Calculated properties

pristine NiSi(010) in the Pnma setting with b as the smallest lattice parameter, surface Ni atom (bonded to 4 Si, and to N of the adsorbate; 0.7 Å above the adsorbate-free surface's top heavy atom) beside intact adsorbed Ta(NtBu)(NEt2)3, coverage = 0.44/nm2 by PBEsol ΔSCF on r2SCAN+rVV10 geometries (remark: its lab check passed, but had no case like this; the thin slab distorts; the surface is metastable, as it has a lower form; its calibration, in a metal, may not carry over) -> Ni 2p3/2 core-level binding energy (CLBE, Fermi-level reference, aligned to one measured peak) 853.00 eV
adsorbate-free Pt(111), Ni atom (in C3NiO3; bonded to 3 C, and to 3 Pt of the surface) of the adsorbed product of the step Ni(CO)4 → Ni(CO)3* + CO*, coverage = 0.94/nm2 by r2SCAN ΔSCF on r2SCAN+rVV10 geometries (remark: its lab check passed, but had no case like this; the program warned about the relaxation's electronic state; its calibration, in a metal, may not carry over; the product may have lower forms; less sure for a transition metal in a compound) -> Ni 2p3/2 core-level binding energy (CLBE, Fermi-level reference, aligned to one measured peak) 853.26 eV